DFT results

When a single Mg atom adsorbed at the B step edge (triangular microfacet) of Ir(111) is calculated with r²SCAN+rVV10, the minimum Ir distance at the step's foot is 2.68 angstrom, the adatom Bader charge at the step's foot is 1.50 e and the Hirshfeld local magnetic moment magnitude at the bottom of the step is 0.00 Bohr magnetons.